Simulation summary

| Crystal | System | Method | Remark | BDE(0 K) [eV] |
|---|---|---|---|---|
| cleavage of the AlCl₂(AsH₃)–Cl bond in gas-phase AlCl₃(AsH₃) | - | ωB97M-V//ωB97X-D3(BJ) | not checked against measurements | 5.26 |
| gas-phase dissociation SnMe(OMe)3 → SnMe(OMe)2 + OCH3 | - | ωB97M-V//ωB97X-D3(BJ) | not checked against measurements | 3.26 |
| the gas-phase dissociation InH(NH2)2 → In(NH2)2 + H | - | r2SCAN-D4//ωB97X-D3(BJ) | not checked against measurements | 2.86 |
| the gas-phase dissociation GaCl3(py) → GaCl3 + pyridine | py: pyridine | PBE0-D3(BJ)//ωB97X-D3(BJ) | not checked against measurements | 1.48 |
| reaction IrO(g) → Ir(g) + O(g) | - | r2SCAN-D4//ωB97X-D3(BJ) | not checked against measurements; includes a large, rough spin-orbit shift; a ground state's spin is unsure | 4.94 |
| reaction ScHCl<sub>2</sub>(g) → ScHCl(g) + Cl(g) | - | r2SCAN-D4//ωB97X-D3(BJ) | not checked against measurements | 5.27 |
| gas-phase dissociation ZrEtCl3 → ZrCl3 + C2H5 | - | CCSD(T)//ωB97X-D3(BJ) | not checked against measurements | 2.85 |
| the gas-phase dissociation Al(SiMe3)Cl → AlCl + SiMe3 | - | B2GP-PLYP-D3(BJ)//ωB97X-D3(BJ) | not checked against measurements | 1.10 |
| reaction SnHI<sub>2</sub>(g) → SnI<sub>2</sub>(g) + H(g) | - | B2GP-PLYP-D3(BJ)//ωB97X-D3(BJ) | not checked against measurements | 1.06 |
| the gas-phase dissociation WOS2 → WS2 + O | - | r2SCAN-D4//ωB97X-D3(BJ) | not checked against measurements; a ground state's spin is unsure | 6.64 |
| reaction AlH<sub>3</sub>(CO)(g) → AlH<sub>2</sub>(CO)(g) + H(g) | - | CCSD(T)//ωB97X-D3(BJ) | not checked against measurements | 3.30 |
| gas-phase dissociation Me2S → SMe + CH3 | parent molecule: dimethyl sulfide | r2SCAN-D4//ωB97X-D3(BJ) | not checked against measurements | 2.85 |
| the gas-phase dissociation RuOF → RuF + O | - | PBE0-D3(BJ)//ωB97X-D3(BJ) | not checked against measurements; a ground state's spin is unsure | 4.89 |
| reaction NiBr<sub>2</sub>(g) → NiBr(g) + Br(g) | - | r2SCAN-D4//ωB97X-D3(BJ) | not checked against measurements | 3.71 |
| reaction CrO(OH)(g) → Cr(OH)(g) + O(g) | - | ωB97M-V//ωB97X-D3(BJ) | not checked against measurements; unsure, as CCSD(T) disagrees | 5.09 |
| gas-phase dissociation YCl2(NHMe) → YCl(NHMe) + Cl | - | r2SCAN-D4//ωB97X-D3(BJ) | not checked against measurements | 5.40 |
| gas-phase dissociation RhCp(CO) → Rh(CO) + Cp | - | PBE0-D3(BJ)//ωB97X-D3(BJ) | not checked against measurements; a ground state's spin is unsure | 2.91 |
| gas-phase dissociation Mg(NEtMe)(OH) → Mg(NEtMe) + OH | - | PBE0-D3(BJ)//ωB97X-D3(BJ) | not checked against measurements | 4.45 |
| reaction AlHCl(g) → AlH(g) + Cl(g) | - | PBE0-D3(BJ)//ωB97X-D3(BJ) | not checked against measurements | 3.77 |
| reaction SiHFClI(g) → SiHClI(g) + F(g) | - | ωB97M-V//ωB97X-D3(BJ) | not checked against measurements | 6.50 |
| gas-phase dissociation SiH3(Me-amd) → SiH2(Me-amd) + H | Me-amd: N,N'-dimethylacetamidinato | ωB97M-V//ωB97X-D3(BJ) | not checked against measurements | 3.91 |
| gas-phase dissociation PbMe → Pb + CH3 | - | CCSD(T)//ωB97X-D3(BJ) | not checked against measurements; an atom's spin-orbit lowering may be too small | 1.58 |
| reaction AlHFCl(g) → AlHCl(g) + F(g) | - | ωB97M-V//ωB97X-D3(BJ) | not checked against measurements | 6.75 |
| gas-phase dissociation MgCl(SMe) → Mg(SMe) + Cl | - | r2SCAN-D4//ωB97X-D3(BJ) | not checked against measurements | 4.72 |